compound, space group, case, theory, surface energy [J/m2]
(100)-oriented ScNi2B2C surface, I4/mmm, 6.7 Å thin film, r2SCAN+rVV10, 2.78